At the DFT (LDA) level, Mg2HgN2 (space group C2/m) (remark: doubtful: it includes the strain energy of another functional's geometry) shows a ΔEf of -0.38 eV per atom. According to DFT-r2SCAN, ordered K₀.₇₅Rb₀.₂₅I (space group Cmmm, #65) has a ρ_calc of 3.196 g/cm³, a mean NN distance of 3.559 angstrom, an a-axis length of 10.15 angstrom, a lattice constant b of 14.35 angstrom, a lattice constant c of 5.069 angstrom and an average distance from the I site to its 6 nearest neighbors of 3.587 angstrom. At the BEEF-vdW level, VGe (space group P2₁3, #198) shows a volume per atom of 14.5 Å3/atom. According to PET-OMAD-S+D3(BJ) (machine-learned potential), CaKCsH₄ (space group I4mm, #107) (remark: without LO-TO splitting) has a top zone-centre optical mode of 1249 1/cm.